crystal; symmetry; system; method; remark; result
Y4Ni2InSn4; P-1; neutral Y monovacancy (16-fold site), 33-atom cell; r²SCAN; -; D(E) averaged from about 0.4 eV below to about 0.4 eV above E_F 0.495 states/eV per atom
Nb2In; I4/mmm; neutral Nb monovacancy, 27-atom cell; HISS; -; D(E) averaged from about 0.4 eV below to about 0.4 eV above E_F 0.515 states/eV per atom
ZrIr3B4; P63/m; O dopant on a B site (6-fold site), 1 in 16; GGA-PBEsol; -; D(E) averaged from about 0.4 eV below to about 0.4 eV above E_F 0.239 states/eV per atom
Mg4YAu5; P4/mmm; Cd dopant on a Mg site (next to 8 Au and 6 Mg), 1 in 16; r²SCAN; -; D(E) averaged from about 0.4 eV below to about 0.4 eV above E_F 0.347 states/eV per atom
Ti4Ga2AlGe5; C2; -; GGA-PBEsol; -; D(E) averaged from about 0.4 eV below to about 0.4 eV above E_F 0.454 states/eV per atom
ordered TiMoS0.5Se3.5; P3m1; neutral Ti monovacancy (site 2 of 2), 36-atom cell; r2SCAN+D3(BJ); doubtful: the cells may differ in a second way, such as a distortion that only some of them made, so their differences needn't come from the stated change; D(E) averaged from about 0.4 eV below to about 0.4 eV above E_F 0.327 states/eV per atom
La7Ir2Te2; Imm2; neutral La monovacancy (site 1 of 4), 33-atom cell; GGA-PBEsol; -; D(E) averaged from about 0.4 eV below to about 0.4 eV above E_F 1.036 states/eV per atom
ScTi2Ga4; I4/mmm; -; GGA-PBEsol; -; D(E) averaged from about 0.4 eV below to about 0.4 eV above E_F 0.793 states/eV per atom
SrYAl4; F-43m; -; HSE; -; D(E) averaged from about 0.4 eV below to about 0.4 eV above E_F 0.438 states/eV per atom
HfTiW2As4; Cm; -; DFT-LDA; -; D(E) averaged from about 0.4 eV below to about 0.4 eV above E_F 0.438 states/eV per atom
ordered Fe3Si0.5Ge0.5; P4/mmm; -; GGA-PBEsol; -; "D(E) averaged from about 0.4 eV below to about 0.4 eV above E_F 0.914 states/eV per atom; DOS spin polarization near E_F 8.20 %; largest local magnetic moment (spin contribution) 2.541 Bohr magnetons; E_MAE (easy axis > 0) 0.001 meV/atom; magnetocrystalline anisotropy energy density (positive for an easy axis) 0.016 MJ/m³; m_L (most magnetic element) 0.029 Bohr magnetons"
NbAu2; P6/mmm; Sb substituting for Nb, 16.7% Sb; HSE; -; D(E) averaged from about 0.4 eV below to about 0.4 eV above E_F 0.360 states/eV per atom
GeTe; Fmmm; -; rVV10; doubtful: it relaxed to a cell whose proportions differ from the given one's by over 8%; D(E) averaged from about 0.4 eV below to about 0.4 eV above E_F 0.249 states/eV per atom
In4Se3S2; C2/m; Zn dopant on an In site (next to 3 S and 3 Se), 1 in 12; r²SCAN; -; D(E) averaged from about 0.4 eV below to about 0.4 eV above E_F 0.208 states/eV per atom
Y2CoNi3Ge4; P-4m2; -; r²SCAN; -; "D(E) averaged from about 0.4 eV below to about 0.4 eV above E_F 0.452 states/eV per atom; DOS spin polarization near E_F -0.36 %; largest local magnetic moment (spin contribution) 1.180 Bohr magnetons"
Ba3Pb5; Cmcm; Ga dopant on a Pb site (11-fold site), 1 in 20; r²SCAN; -; D(E) averaged from about 0.4 eV below to about 0.4 eV above E_F 0.460 states/eV per atom
Hf4MoPd; P4/mmm; -; HISS; -; D(E) averaged from about 0.4 eV below to about 0.4 eV above E_F 0.969 states/eV per atom
YScCSe; P63mc; neutral Se monovacancy, 32-atom cell; HSE12; -; D(E) averaged from about 0.4 eV below to about 0.4 eV above E_F 0.167 states/eV per atom
ScPt6Al; P4/mmm; neutral Al-on-Sc antisite, 32-atom cell; HSE12; -; D(E) averaged from about 0.4 eV below to about 0.4 eV above E_F 0.432 states/eV per atom
Ga4NP2As; P3m1; neutral As monovacancy, 32-atom cell; vdW-DF-C09; -; D(E) averaged from about 0.4 eV below to about 0.4 eV above E_F 0.107 states/eV per atom
RuNiCu9Al; P3m1; neutral Cu monovacancy (next to 3 Al, 10 Cu and 1 Ru), 36-atom cell; r2SCAN+rVV10; -; D(E) averaged from about 0.4 eV below to about 0.4 eV above E_F 0.638 states/eV per atom
D022 MoNi3; I4/mmm; neutral Mo vacancy, 36-atom cell; HSE; -; D(E) averaged from about 0.4 eV below to about 0.4 eV above E_F 0.458 states/eV per atom
NaMoCl6; R-3; neutral Na monovacancy, 32-atom cell; r²SCAN; -; "D(E) averaged from about 0.4 eV below to about 0.4 eV above E_F 0.327 states/eV per atom; DOS spin polarization near E_F 95.17 %; total magnetization of the cell 3 Bohr magnetons; largest local magnetic moment (spin contribution) 0.794 Bohr magnetons"
Zr2Ti5NiSi8; Pm; neutral Ti-on-Si antisite (site 8 of 8), 32-atom cell; HSE; -; D(E) averaged from about 0.4 eV below to about 0.4 eV above E_F 0.435 states/eV per atom
Ca4InSb; P4/mmm; -; TM; -; D(E) averaged from about 0.4 eV below to about 0.4 eV above E_F 0.428 states/eV per atom
Mg5Rh4In; P4/mmm; neutral interstitial Mg, 40-atom cell; BEEF-vdW; -; D(E) averaged from about 0.4 eV below to about 0.4 eV above E_F 0.491 states/eV per atom
TbCu4In; F-43m; -; LDA+U; doubtful: the run may have ended in a false, metastable or unconverged electronic or spin state; "D(E) averaged from about 0.4 eV below to about 0.4 eV above E_F 0.781 states/eV per atom; DOS spin polarization near E_F -84.10 %; largest local magnetic moment (spin contribution) 5.922 Bohr magnetons"
BaPd2Cu3; P6/mmm; neutral Ba interstitial, 36-atom cell; GGA-PBEsol; -; D(E) averaged from about 0.4 eV below to about 0.4 eV above E_F 0.331 states/eV per atom
Nb12CuPb3; Fm-3; -; rVV10; -; "D(E) averaged from about 0.4 eV below to about 0.4 eV above E_F 1.302 states/eV per atom; energy of mixing ΔE_mix (reference states: Nb3Cu and Nb3Pb, both in space group Pm-3n) 29.01 meV/atom"
La3IrPt2; C2/m; Ag dopant on a Pt site (site 2 of 2), 1 in 12; GGA-PBEsol; -; D(E) averaged from about 0.4 eV below to about 0.4 eV above E_F 0.612 states/eV per atom
MnPdNiAu; I-4m2; Cu dopant on a Ni site, 1 in 8; GGA-PBEsol; -; "D(E) averaged from about 0.4 eV below to about 0.4 eV above E_F 0.855 states/eV per atom; DOS spin polarization near E_F 2.19 %; largest local magnetic moment (spin contribution) 3.757 Bohr magnetons"
TiAl3-type TaPd3; -; Pt dopant on a Pd site (site 2 of 2), 1 in 27; r2SCAN+SOC; -; D(E) averaged from about 0.4 eV below to about 0.4 eV above E_F 0.362 states/eV per atom